Simulation summary

PtNi3Ge2Si2 (space group Pm), +0.75% biaxial strain in the (001) plane by r2SCAN meta-GGA => average DOS within approximately ±0.2 eV of the Fermi level 0.281 states/eV per atom
orthorhombic Fe4PtNi3 (space group Cmmm), -1% axial strain in the [010] direction by DFT (PBE) => average DOS within approximately ±0.2 eV of the Fermi level 0.630 states/eV per atom, DOS spin polarization near EF -46.48 %, maximum spin magnetic moment on a single atom 2.715 Bohr magnetons, energy difference ΔE with respect to the unstrained lattice 0.788 meV atom⁻¹, stress along the uniaxial loading direction (positive for tension) -2.023 GPa
orthorhombic ordered PtGe0.5Si0.5 (space group Pmc2_1), (001) biaxial strain, ε = -1% by DFT-LDA => average DOS within approximately ±0.2 eV of the Fermi level 0.236 states/eV per atom
tetragonal Fe3Rh2Co3Ga2 (space group P4mm) by RPBE => average DOS within approximately ±0.2 eV of the Fermi level 0.473 states/eV per atom, DOS spin polarization near EF -34.38 %, maximum spin magnetic moment on a single atom 3.084 Bohr magnetons
orthorhombic Zr2NbC3 (space group Immm) by DFT (PBE) => average DOS within approximately ±0.2 eV of the Fermi level 0.277 states/eV per atom
cubic AuGaAl (space group F-43m) by optB86b-vdW => average DOS within approximately ±0.2 eV of the Fermi level 0.299 states/eV per atom, mean Fermi velocity ⟨vF⟩ 11.22 10⁵ m/s
tetragonal CaMnNiP2 (space group I-4m2) by AM05 => average DOS within approximately ±0.2 eV of the Fermi level 0.605 states/eV per atom
HfRuPtSi2 (space group I-4m2) by DFT (PBEsol) => average DOS within approximately ±0.2 eV of the Fermi level 0.351 states/eV per atom